Simulation summary

Calculations on cubic BiO2 (F-43m) with HSE06 yield a computed VBM–CBM gap of 0.49 eV. Measurements on BiO2 (monoclinic, C2/c) find an optical gap of 2.0 eV (powder, UV-Vis diffuse reflectance).